HSE run on Ag3POTe3 (Cm) finished: formation enthalpy = -0.33 eV per atom
PET-OMat-S (machine-learned potential) run on Hf3V5Zn2 (Amm2) finished: average volume per atom = 16.4 Å^3/atom